First-principles data

Al3PAs2 (P3m1); r2SCAN+D3(BJ); elastic stiffness constant C$_{13}$ 42.10 GPa; elastic stiffness constant C$_{33}$ 165.2 GPa; elastic stiffness constant C$_{44}$ 41.51 GPa
TaSiC2 (P-4m2); PBE; elastic stiffness constant C$_{13}$ 138.1 GPa; elastic stiffness constant C$_{33}$ 325.2 GPa; elastic stiffness constant C$_{44}$ 68.05 GPa
TaHfGe$_{2}$ (P4/mmm); PBEsol; elastic stiffness constant C$_{13}$ 40.45 GPa; elastic stiffness constant C$_{33}$ 360.7 GPa; elastic stiffness constant C$_{44}$ 30.25 GPa; Poisson's ratio ν$_{H}$ in the Hill approximation 0.313; longitudinal sound speed in the polycrystalline material 4.478 km/s; transverse wave speed c$_{T}$ in a polycrystalline solid 2.337 km/s
B$_{2}$Te$_{5}$ (I4/m); rev-vdW-DF2; elastic stiffness constant C$_{13}$ 12.83 GPa; elastic stiffness constant C$_{33}$ 112.8 GPa; elastic stiffness constant C$_{44}$ 23.51 GPa; Poisson's ratio ν$_{H}$ in the Hill approximation 0.159; longitudinal sound speed in the polycrystalline material 3.297 km/s; transverse wave speed c$_{T}$ in a polycrystalline solid 2.099 km/s
B$_{2}$AlP$_{2}$As (P3m1); PBE; elastic stiffness constant C$_{13}$ 44.21 GPa; elastic stiffness constant C$_{33}$ 288.4 GPa; elastic stiffness constant C$_{44}$ 68.78 GPa
InSc$_{2}$YN$_{4}$ (P4mm); PBE; elastic stiffness constant C$_{13}$ 110.4 GPa; elastic stiffness constant C$_{33}$ 244.2 GPa; elastic stiffness constant C$_{44}$ 122.7 GPa; Poisson's ratio ν$_{H}$ in the Hill approximation 0.228; longitudinal sound speed in the polycrystalline material 7.450 km/s; transverse wave speed c$_{T}$ in a polycrystalline solid 4.420 km/s
AlHfC$_{2}$ (P4/mmm); PBE; elastic stiffness constant C$_{13}$ 109.5 GPa; elastic stiffness constant C$_{33}$ 344.1 GPa; elastic stiffness constant C$_{44}$ 82.00 GPa; Poisson's ratio ν$_{H}$ in the Hill approximation 0.272; longitudinal sound speed in the polycrystalline material 6.435 km/s; transverse wave speed c$_{T}$ in a polycrystalline solid 3.599 km/s
Co$_{2}$SeS (P$\bar{6}$m2); PBEsol; elastic stiffness constant C$_{13}$ 133.3 GPa; elastic stiffness constant C$_{33}$ 256.2 GPa; elastic stiffness constant C$_{44}$ 16.33 GPa; Poisson's ratio ν$_{H}$ in the Hill approximation 0.405; longitudinal sound speed in the polycrystalline material 5.405 km/s; transverse wave speed c$_{T}$ in a polycrystalline solid 2.158 km/s